According to r²SCAN, monoclinic Th(SO4)(TeO3) (No. 14) has a heat of formation of -2.19 eV atom⁻¹.

At the HSE06 level, hexagonal MgCN2 (No. 194) shows a calculated lowest direct bandgap of 5.45 eV, a ρ_calc of 2.45 g/cm3 and a formation energy with respect to competing phases of -266 meV per atom.